Crystal  Symmetry  System  Method  Remark  Net moment [μB per atom]  measured
V2MoZn  P4/nmm  -  PBEsol+SOC  -  0.20  -
Fe2Co  P-3m1, trigonal  -1.5% biaxial strain parallel to (0001)  r2SCAN meta-GGA  -  2.39  -
FeB  Cmcm  -  r2SCAN+rVV10  -  0.96  FeB (Pnma): saturation moment per atom = 0.56 μB (extrapolated to 0 K)
Cu2MoBr6  R-3  +1.2% biaxial strain in the (0001) plane  HSE06+D3(BJ)  -  0.22  -
Co2Pt8ZnCd  I4/mmm, tetragonal  under an applied pressure of 10 GPa  r2SCAN meta-GGA  -  0.47  -
ScFeB2O6  R-3, rhombohedral  -  PBEsol+SOC  not the ground state  0.50  -
MgMnPt4Au2N2  I4/mmm, tetragonal  lattice fixed to that of MgMnNi4Au2N2  AM05  -  0.34  -
Ni3Ga  Pm-3m, cubic  -  HSE06 hybrid DFT  -  0.31  Ni3Ga (Pm-3m): saturation moment per atom = 0.122 μB (doped with 1 at.% Fe; printed per Fe atom, magnetization)
YMn2GeSi  I4mm, tetragonal  -  PBEsol+SOC  -  0.71  -
KRbCrH5  Pmmm, orthorhombic  -  r2SCAN meta-GGA  not the ground state  0.38  -
ZnRhF6  R-3, rhombohedral  -  r2SCAN+rVV10  -  0.12  -
NaGdSe2  R-3m, rhombohedral  -2.4% (0001) biaxial strain, out-of-plane dimension fixed  r2SCAN meta-GGA  -  1.75  -
V2SSeTe2  R3m  -  DFT-LDA  -  0.21  -
Na2MoBr6  R-3, rhombohedral  -  r2SCAN meta-GGA  -  0.22  -
Fe6SiGe2  P-62m, hexagonal  -  PBEsol+SOC  -  1.32  -
Zn3CoN  P4/mmm, tetragonal  under uniaxial strain of +2% in the [001] direction  DFT (PBEsol)  -  0.13  -
Ta3Fe3Ni3Al2Ga  Imm2  -  optB86b-vdW  -  0.31  -
rhombohedral lanthanum orthoferrite  -  under an applied pressure of 2.5 GPa  DFT (PBEsol)  -  0.56  LaFeO3 (orthorhombic perovskite, Pnma) at ambient pressure: saturation moment per atom = 0.0088 μB (single crystal, in a saturating field, weak ferromagnetic moment of canted antiferromagnet)
Hf2VS3Se3  P3m1, trigonal  -  rVV10  -  0.12  -
Mn2AlSi2  P-3m1, trigonal  -  HSE06 hybrid DFT  not the ground state  1.08  -
Mg2Mn2S3Se  R3m, rhombohedral  -  SOGGA  not the ground state  1.25  -
TiNb2Co6Ga3  Immm, orthorhombic  -  DFT (PBEsol)  -  0.42  -
LiSrCuF6  P312  -  DFT (PBEsol)  -  0.22  -
TlCoCl3  P63/mmc  -1.6% biaxial strain in the (10-10) plane  r2SCAN meta-GGA  -  0.60  -
CoAuAg2  R3m, rhombohedral  -  SOGGA  -  0.43  -
Ni5Ag  P4/mmm, tetragonal  -  DFT (PBEsol)  -  0.49  -
Co3InN  Pm-3m, cubic  -  r2SCAN meta-GGA  -  0.67  -
NbFeCoSi  F-43m  -  BEEF-vdW  -  0.50  -
Ta6Mn4CoPd  I4/mmm, tetragonal  -  DFT (PBEsol)  -  0.13  -
Rb2MnCl4 (dirubidium manganese tetrachloride)  I4/mmm, tetragonal  -  r2SCAN meta-GGA  -  0.00  -
La2Co8AlGa  Immm, orthorhombic  -  HSE06 hybrid DFT  -  1.27  -
CrHfAs2  P-3m1  -2% biaxial strain in the (0001) plane  SCAN  -  0.00  -